Simulation summary

formula  system  functional  remark  ¹⁷O quadrupolar coupling constant C_Q [MHz]
amorphous oxide with a metal composition of In:Ga:Zn = 4:1:1  O atom (bonded to 3 In at 2.07 to 2.23 Å), quenched structure 6, no defects  r2SCAN with semicore states  such values missed their lab check; a learned potential made the glass  4.08
amorphous gallium zinc oxide with an atomic Ga:Zn ratio of 2:1  O atom (bonded to 2 Ga and 1 Zn at 1.83 to 1.95 Å), quenched structure 4, no defects  LAK on r2SCAN geometries  such values missed their lab check; a learned potential made the glass  5.76
amorphous oxide with a metal composition of In:Ga:Zn = 1:2:1  O atom (bonded to 2 In, 1 Ga and 1 Zn at 1.92 to 2.27 Å), quenched structure 5, no defects  r2SCAN with semicore states  such values missed their lab check; a learned potential made the glass  -2.68
amorphous oxide with a metal composition of In:Ga:Zn = 1:1:2  O atom (bonded to 1 In, 1 Ga and 1 Zn; 3.00 Å from the defect) at an O vacancy (charge +2; the missing O was bonded to 1 In, 1 Ga and 1 Zn; nearest metals In at 2.2 Å, Ga at 2.3 Å, Zn at 2.4 Å, Zn at 3.2 Å and Zn at 3.3 Å)  HSE06 on r2SCAN geometries  such values missed their lab check; a learned potential made the glass  6.12